Computed values

According to r²SCAN+rVV10 with HSE06 band edges, a MAX-phase Ti2AlN(0001)/trigonal MgBr2(0001) Schottky contact (remark: this method failed a lab check: a barrier's change between two metals on one substrate) has an Ec − EF at the interface of 1.22 eV and an EF − Ev at the interface of 4.24 eV. According to r²SCAN+rVV10, hexagonal HfB2(10-11)/hexagonal ZrB2(10-11) has a work per unit area to separate the interface into two free surfaces of 6.57 J/m2, a shortest film–substrate distance of 1.83 Å and a contact potential difference Φ(HfB2) − Φ(ZrB2) of 0.214 eV.